Computed values

formula	theory	remark	result
Rb₂Te (111)/Xe (100) interface	r2SCAN+rVV10	-	ideal work of separation 0.10 J/m²; minimum interfacial distance 3.88 Å; potential step due to the interface dipole -0.10 eV
I-42m Cu2WS4(001) on Fm-3m LaN(100)	r2SCAN+rVV10 with HSE06 band edges	-	valence-band offset (Cu₂WS₄ minus LaN) -1.65 eV; conduction-band offset (Cu₂WS₄ minus LaN) 0.01 eV
P63/mmc Ti2InN(0001) on P41212 TeO2(100)	r2SCAN+rVV10	this method failed a lab check: work of separation	ideal work of separation 6.19 J/m²
In₀.₈₇₅Al₀.₁₂₅As₀.₃₇₅P₀.₆₂₅/ZnSeTe (68.75% Te) heterojunction, strained to ZnSe₀.₃₁₂₅Te₀.₆₈₇₅ (110)	HSE06 + SOC	-	valence-band offset (In₀.₈₇₅Al₀.₁₂₅As₀.₃₇₅P₀.₆₂₅ minus ZnSe₀.₃₁₂₅Te₀.₆₈₇₅) -0.049 eV; calculated band gap E_g of In₀.₈₇₅Al₀.₁₂₅As₀.₃₇₅P₀.₆₂₅ 1.121 eV; calculated band gap E_g of ZnSe₀.₃₁₂₅Te₀.₆₈₇₅ 1.864 eV
Sr₂Si (001)/InS (100) interface	r2SCAN+rVV10	-	ideal work of separation 1.24 J/m²; minimum interfacial distance 2.26 Å; potential step due to the interface dipole -3.20 eV
Cmcm SnSe(010) on Pnma CuSbS2(001)	r2SCAN+rVV10	-	ideal work of separation 0.44 J/m²; minimum interfacial distance 3.30 Å; potential step due to the interface dipole -0.10 eV
InGaO₃ (0001)/Sr₃P₄ (100) interface	r2SCAN+rVV10	-	minimum interfacial distance 2.26 Å
crystalline Mo3Ni on amorphous ZrO2	r2SCAN	a learned potential made the glass	work function of the separated electrode 4.499 eV; work of adhesion W_ad for rigid separation 2.660 J/m²